First-principles data

crystal & system & method & remark & result \\
\hline
gaseous GeMeI2 & name: diiodo(methyl)germanium & binary-encounter-Bethe (BEB) theory on Hartree-Fock orbitals with an ωB97M-V threshold & not checked against measurements & electron-impact TICS at 70 eV 16.5 Å²; electron-impact TICS at 100 eV 15.1 Å²; electron-impact TICS at 200 eV 11.0 Å²; electron-impact TICS at 500 eV 6.07 Å²; electron-impact TICS at 1000 eV 3.58 Å² \\
bare Cu(111) slab & tetrakis(dimethylamido)hafnium adsorbed on a full inhibitor layer of ethanol (bound by EtOH → C2H5O* + ½ H2; 4.7 per nm²), 1.48 nm² supercell, gas pressure 10 Pa & transition-state theory on optB88-vdW//r²SCAN+rVV10 & not checked against measurements; with estimated vibrations & log10 of the equilibrium fractional coverage by the intact molecule at 250 °C, ignoring reactions -8.2 \\